First-principles data

At the r²SCAN level, In2GaAlP4 (P-4m2) shows a lowest optical phonon at the zone centre (negative if imaginary) of 65.58 cm⁻¹.

At the vdW-DF-cx level, SnGe6Pb (P3m1) shows a density of states within about 0.2 eV of the Fermi level of 0.098 states/eV per atom.

At the PET-MAD-S 1.6+D3(BJ) (machine-learned potential) level, Cd4TeS3 (P-43m) (+2.4% uniaxial strain along [111]) shows an energy relative to the unstrained cell of 2.842 meV/atom and a uniaxial stress, positive in tension of 1.397 GPa.

At the r²SCAN level, W3GeSi5 (Fmm2) shows a volume of 14 Å³ per atom.

At the PET-OMat-S (machine-learned potential) level, ordered In0.4Ga0.6As0.4Sb0.6 (Cm) shows a bulk modulus of 44 GPa.

At the MACE-MPA-0 (machine-learned potential) level, Ta2VN3 (P-62m) shows a lowest optical phonon at the zone centre (negative if imaginary) of 69.76 cm⁻¹.

At the LDA level, ordered In0.5Ga0.5Sb (P3m1) (remark: doubtful) shows a shear modulus (Hill average) of 19.79 GPa, a Young's modulus (Hill average) of 52.42 GPa, an elastic constant C11 of 79.52 GPa, an elastic constant C12 of 37.99 GPa, an elastic constant C13 of 31.62 GPa and an elastic constant C33 of 85.51 GPa.

According to LDA, ordered Hg0.5Zn0.5O (Cmmm) (ε_[100] = +3.6%, uniaxial) has an energy relative to the unstrained cell of 3.643 meV/atom and a uniaxial stress, positive in tension of 2.406 GPa.